DFT results

## SiO2 on the polar planes of GaN, Ga atom (bonded to 3 O at 1.80 to 1.83 Å and 1 N at 1.98 Å; 1.2 Å into the amorphous SiO2 from the interface at the N face (000-1) of GaN) in a stack
r2SCAN ΔSCF on HSE06 geometries results
remark: atoms' shifts narrowly missed their lab check; one small model of the interface; includes this model's interface dipole
Ga 2p core-level shift with respect to the mean binding energy in the GaN interior: 0.20 eV

## amorphous Ga2O3, Ga atom (neighbours O at 1.85, 1.89 and 1.98 Å; nearest metal Ga at 3.14 Å; 2.42 Å from the defect) with the most spin in its sphere at an O vacancy holding one H (charge 0; as H on metal; the missing O was bonded to 3 Ga; nearest metals Ga at 2.2 Å, Ga at 2.4 Å, Ga at 2.6 Å, Ga at 3.1 Å and Ga at 3.3 Å)
LAK on r2SCAN geometries results
remark: not checked against measurements; a learned potential made the glass; the isotropic part lacks core polarization; this form is never the stable one in HSE06
⁶⁹Ga isotropic HFC constant: 4605 MHz
principal value of A(⁶⁹Ga) with the smallest magnitude: 4517 MHz
⁶⁹Ga hyperfine coupling A_yy (intermediate-magnitude principal value): 4519 MHz
⁶⁹Ga HFC tensor principal value of greatest magnitude: 4779 MHz